Computed values

With ωB97M-V//PBE0-D3(BJ), we obtain for the gas-phase reaction Ag(hfac)(PF3) → Ag(hfac) + PF3 (hfac: hexafluoroacetylacetonato) (remark: not checked against measurements) a reaction Gibbs energy, ΔrG, at T = 500 K and p = 1 bar of 6 kJ/mol and a reaction Gibbs energy, ΔrG, at T = 700 K and p = 1 bar of -29 kJ/mol.
Calculations on the gas-phase reaction Ti(nPr)(OMe)3 → Ti(OMe)3 + nPr with ωB97M-V//PBE0-D3(BJ) yield a reaction Gibbs energy, ΔrG, at T = 500 K and p = 1 bar of 113 kJ/mol and a reaction Gibbs energy, ΔrG, at T = 700 K and p = 1 bar of 70 kJ/mol.